DFT results

Q: What does optB88-vdW give for cobalt distannide [I4/mcm, No. 140]?
A: The density of states within about 0.2 eV of the Fermi level is 0.541 states/eV per atom.

Task: estimate the evGW@r²SCAN result for Ba2C3CdN6 [C2/m, No. 12].
Answer: theoretical band gap 4.7 eV

Q: What does HSE06 give for Al2As3In3Sb2 [R3m, No. 160]?
A: The theoretical smallest direct gap is 0.197 eV.

Task: estimate the PBEsol result for Pb4SSe3 [Cm, No. 8] (with the lattice vectors of Sn4Se3S) (remark: doubtful).
Answer: mean electronic relative permittivity 10.91 and long-wavelength refractive index (mean over directions) 3.304

Q: What does LDA give for BiTi2 [I4/mmm, No. 139] (remark: without LO-TO splitting)?
A: The top optical phonon is 285 cm-1.

Q: What does AM05 give for Ti2Co3Al [R-3m]?
A: The energy of formation is -0.4 eV/atom.

Q: What does PBEsol give for CaTe4Tl2 [Cccm, No. 66]?
A: The elastic Debye temperature is 136.7 K.

Task: estimate the TPSS result for Ag2GeLaSi [I4mm, No. 107] (biaxially strained by +2.4% in the (001) plane).
Answer: theoretical band gap 0.0 eV